Cu2CaP2 in I4/mmm was studied in r²SCAN + spin-orbit coupling (remark: The undoped crystal's own electrons and holes change the coefficient by 10 μV/K or more up to 10²¹ per cm³ at 300 K, up to 10²¹ at 600 K and up to 10²¹ at 900 K, and the second set's often at heavier doping and lower temperature too. Those values, of which some even have their sign reversed, hang on the overlap, and on giving electrons and holes the same relaxation time. r2SCAN can close a real gap), where its S (undoped, τ ∝ 1/DOS, 300 K) equals 19 μV/K, its S (undoped, τ ∝ 1/DOS, 600 K) equals 30 μV/K and its S (undoped, τ ∝ 1/DOS, 900 K) equals 37 μV/K. Within DFT-r2SCAN, In2ZnO4 in Pnma (calculated at 300 K) is found to have a median free path of the heat carriers of 28 nm, a median group velocity of heat-carrying phonons of 2.5 km s⁻¹ and a τ_median of heat-conducting phonons of 11 ps. monoclinic SiP2O7 (calculated at 300 K) was studied in DFT-r2SCAN, where its median free path of the heat carriers equals 28 nm, its median group velocity of heat-carrying phonons equals 4.0 km s⁻¹ and its τ_median of heat-conducting phonons equals 6.3 ps. Pd4Ti2HfSb4 in I-42m was studied in DFT-r2SCAN, where its average self-force constant of Hf equals 187 N/m, its average self-force constant of Ti equals 132 N/m, its average self-force constant of Pd equals 159 N/m and its average self-force constant of Sb equals 156 N/m.